With DFT (PBEsol), we obtain for Al4CuRu (space group #123) a density of states within about 0.2 eV of the Fermi level of 0.359 states/eV per atom.